DFT results

| crystal | space group | system | functional | remark | result |
|---|---|---|---|---|---|
| HfPdAgAl(110) | No. 216 | thickness t = 11.4 Å | MS-PBEl | - | density of electronic states g(E) within roughly 0.2 eV on either side of the Fermi level 0.545 states/eV per atom |
| zirconium ditelluride(110) | No. 12 | thickness t = 10.7 Å | optB88-vdW | doubtful: it includes the strain energy of another functional's geometry | γ_surf 0.74 J m-2 |